First-principles data

formula & space group & system & method & energy relative to the P63/m structure [meV/atom] \\
\hline
β-Si3N4 & P63/m & started as P63 & PBE & 0.00 \\